Calculated properties

Sb2Ga2N3As (Cm) was studied in DFT (LDA), where its calculated band gap E_g equals 0.00 eV.
Within PBE+D4, KLiSe2 (P63/mmc) is found to have a calculated band gap E_g of 0.75 eV.
ordered WS0.5Se1.5 (P3m1) (under uniaxial strain of +0.5% in the [1-100] direction) was studied in HSE06@PBE, where its calculated band gap E_g equals 1.22 eV.
Within PBEsol+D3(BJ), SrPbP (P-6m2) (2 GPa) is found to have a calculated band gap E_g of 0.00 eV.